Simulation summary

compound & symmetry & system & theory & remark & result \\
\hline
IrSbS$_{3}$ & Pnma & - & HSE06+D3 & - & computed band gap 1.0 eV \\
LiLa2O3 & Immm & - & GGA-PBEsol & - & logarithmic mean energy of the phonons that couple 23.1 meV; London penetration depth without defects 71 nm; coherence length without defects 1205 nm; spread of the superconducting gap over the Fermi surface 174 %; product of λ and the phonons' mean square energy 360 meV² \\
CaInSe2 & Fd-3m & (100) surface & r2SCAN+rVV10 & - & work function 4.0 eV \\
selenium monosulfide & P4/nmm & - & r2SCAN+rVV10 & - & net moment 0.0 μB/atom \\
Mg$_{6}$GeSe$_{2}$S$_{6}$ & Fm-3m & - & HSE & - & highest vibration at Γ, without the longitudinal shift, in HSE06 387 cm⁻¹; strength of the strongest infrared line in HSE06 5219 km/mol per formula unit; strength per volume of all the infrared lines in HSE06 25.90 km/mol per Å³; share of the strongest infrared line in the strength of all, in HSE06 69 %; frequency of the strongest infrared line in HSE06 214 cm⁻¹ \\
SrSe$_{3}$ & Pca2$_{1}$ & - & HSE & - & computed band gap 1.3 eV \\
SnAu$_{2}$Sc$_{2}$Si & R3m & - & r²SCAN & - & shear modulus 50 GPa; Young's modulus 130 GPa \\
HgBa$_{2}$S$_{3}$ & Pnma & temperature: 300, mass of: S, mass: 127.6 & Boltzmann equation in r2SCAN, with S's mass set to 127.6 & - & share of the lattice thermal conductivity that is tunnelling between modes at 300 K by the Boltzmann equation in r2SCAN, with one element's mass changed 16.99 %; share of the heat-carrying phonons' scattering that is by four-phonon collisions at 300 K by the Boltzmann equation in r2SCAN, with one element's mass changed 8.3 %; free path beyond which half of the heat is carried at 300 K by the Boltzmann equation in r2SCAN, with one element's mass changed 17.4 nm; lattice thermal conductivity along a at 300 K by the Boltzmann equation in r2SCAN, with one element's mass changed 0.75 W/(m K); lattice thermal conductivity along b at 300 K by the Boltzmann equation in r2SCAN, with one element's mass changed 1.12 W/(m K); lattice thermal conductivity along c at 300 K by the Boltzmann equation in r2SCAN, with one element's mass changed 0.61 W/(m K) \\
Sc5As3Te2 & R-3m & spin-orbit: if heavy & Ziman's formula (on r2SCAN's electron-phonon coupling, with PBEsol's spin-orbit correction) & - & rise of the phonon-limited resistivity with temperature at 300 K in r2SCAN, with any correction for spin-orbit coupling 0.379 % per K \\
ReAg$_{3}$Li$_{2}$O$_{6}$ & C2/m & - & HSE & - & computed band gap 1.5 eV \\
Mg6Be24Se25S5 & Pm & (010) surface & r2SCAN+rVV10 & - & surface energy 0.7 J/m2 \\
Sn$_{2}$HfS$_{4}$ & Pnma & - & r2SCANh & - & energy of formation -1.0 eV/atom \\
Mo$_{2}$Ti$_{2}$CN$_{3}$ & P6$_{3}$/mmc & - & r²SCAN & - & energy of formation -1.1 eV/atom \\
ordoñezite (zinc antimonate) & - & carriers: electrons, level: amset-hse06, length: 40, thickness: 5, oxide: 1.5, gates: 1, supply: 1, off: -10 & HSE & - & subthreshold swing of the n-type transistor 63 mV per decade; drain-induced barrier lowering of the n-type transistor 18 mV/V; mobility of electrons along the channel 264 cm²/(V s); rate at which polar phonons scatter the channel's electrons 27.3 per ps \\
BeZrTe & P-3m1 & - & r²SCAN & - & shear modulus 25 GPa; Young's modulus 63 GPa \\
Ba3Sn2O5S2 & I213 & (100) surface & r2SCAN+rVV10 & perhaps lowered by a distortion & surface energy 0.6 J/m2 \\